O at the asymmetric 61.9° grain boundary (1 -5 5)/(-7 -1 1) (Σ17) in bcc Mo, lowest arrangement found, 1.41 solute atoms per nm² by PBEsol + Landauer transport (remark: the same calculation in r2SCAN missed its lab check on pure metals' clean boundaries; the solute changed the boundary's structure) -> solute-induced increase in specific grain boundary resistance 0.112 fΩ m², ASR (area-specific resistance) 1.01 fΩ m², mean electron reflectivity seen from the (1 -5 5) grain 54.6 %, mean electron reflectivity seen from the (-7 -1 1) grain 56.8 %, areal Landauer conductance 0.5511 ×10¹⁵ S/m²
O at the Σ5 (310)[001] symmetric tilt grain boundary in fcc Cu, interstitial, 1.24 solute atoms per nm² by r²SCAN + Landauer transport (remark: this method missed its lab check on pure metals' clean boundaries) -> solute-induced increase in specific grain boundary resistance 0.154 fΩ m², ASR (area-specific resistance) 0.307 fΩ m², average reflection probability R 26.0 %, areal Landauer conductance 0.8468 ×10¹⁵ S/m²
C atom in an interstitial site of the asymmetric 86° (8 -9 1 5)/(4 -3 -1 -15) GB in hcp Ru, site ranked 35 of 84 from the most stable by a learned potential, 0.97 solute atoms per nm² by PBEsol + Landauer transport (remark: the same calculation in r2SCAN missed its lab check on pure metals' clean boundaries) -> solute-induced increase in specific grain boundary resistance 0.051 fΩ m², ASR (area-specific resistance) 0.867 fΩ m², mean electron reflectivity seen from the (8 -9 1 5) grain 55.7 %, mean electron reflectivity seen from the (4 -3 -1 -15) grain 61.4 %, areal Landauer conductance 0.6760 ×10¹⁵ S/m²